formula & space group & case & method & result \\
\hline
Nb2Se3 & P2_1/m, #11 & (010) face, film thickness 5.2 Å & PBE & ionization potential 4.71 eV \\
InGa4As3Sb2 & Cm, #8 & - & PBEsol & shortest distance between two atoms 2.467 Å \\
BiTaS4 & Cm, #8 & Va_Ta×, relative to the pure elements, supercell of 36 atoms & PBE+D3(BJ) & defect formation energy 4.87 eV \\
thortveitite-type Mg2As2O7 & C2/m & (110) surface, 5.1 Å film & PBEsol & surface energy 0.65 J/m² \\
Pb4SnSe3Te2 & R3m & - & r2SCAN+rVV10 & computed band gap 0.64 eV \\
Sc3GaN4 & R-3m, #166 & - & r2SCAN & computed widest gap near the Fermi level 0.928 eV; computed gap between filled and empty levels 0.928 eV \\
IrPtCoAl3 & P4mm, #99 & (110) face, film thickness 6.1 Å & PBE & work function 5.01 eV \\
Mn6Ni16P7 & Fm-3m & C substituting for P (site 1 of 2), 1 in 7 & SevenNet-0 (machine-learned potential) & substitution energy 3.10 eV \\